TiV2Ir (Ama2), (110) surface, 3.9 Å film by GGA-PBEsol => electron work function 3.9 eV
Sc4O5 (I4/m), (001) slab, thickness t = 4.3 Å by GGA-PBEsol => electron work function 2.3 eV
MnFe2Ni3 (Amm2), (110) slab, thickness t = 4.9 Å by GGA-PBEsol => electron work function 4.4 eV
Zr6CuAs2, thin film exposing the (10-10) face, approximately 13 Å thick, indexed in the ordered unit cell, with Hf on the outermost Zr sites by GGA-PBEsol => electron work function 3.8 eV
Rh2Pt (P-3m1), (0001) slab, thickness t = 19.9 Å by HSE03+SOC => electron work function 5.1 eV
RuRhAl2 (Fm-3m), (110) surface, 10.5 Å film by HSEsol => electron work function 4.8 eV
Au6Ag5Ge (C2/m), (010) slab, thickness t = 13.0 Å by r²SCAN => electron work function 4.6 eV
PdNiCuIn2 (P3m1), (11-20) slab, thickness t = 8.6 Å by HSE => electron work function 4.3 eV
Hf2AlN (R-3m), (11-20) slab, thickness t = 9.5 Å by GGA-PBEsol => electron work function 3.4 eV
AgCu4Al2, (100) film, about 8 Å thick (on the ordered crystal's own axes), with Rh for the outermost Ag by HISS => electron work function 4.3 eV
RuPtO4 (P21/c), (010) slab, thickness t = 9.0 Å by GGA-PBEsol => electron work function 6.2 eV
CrZrTaC3 (Imm2), (010) slab, thickness t = 4.5 Å by r²SCAN+rVV10 => electron work function 3.5 eV